DFT results

- BaV2O6 in C222: PBEsol+SOC calculated widest gap near the Fermi level 2.747 eV, calculated gap between filled and empty levels 2.747 eV